Calculated properties

At the HSE06 level, AgPtF6 in P-1 shows a calculated smallest direct band-gap energy Eg,dir of 1.79 eV.
At the r²SCAN+U level, Mn7CrO16 in P2/m shows a mean Bader atomic volume of manganese of 6.8 Å^3, a mean Bader atomic volume of chromium of 6.9 Å^3 and a mean Bader atomic volume of oxygen of 13.1 Å^3.